First-principles data

HSE06 predicts that the (100) surface plane of Cd3 S2 Te1 in Imm2 (8.5 Å film) has a mean NN distance of 2.541 angstrom, an extent of the slab's atomic coordinates along the surface normal of 7.385 angstrom and a shortest interatomic distance of 2.467 angstrom.
r2SCAN predicts that the (10-10) surface of MgCu2 in P63/mmc (8.5 Å film) has a mean NN distance of 2.535 angstrom, an extent of the slab's atomic coordinates along the surface normal of 7.022 angstrom and a shortest interatomic distance of 2.373 angstrom.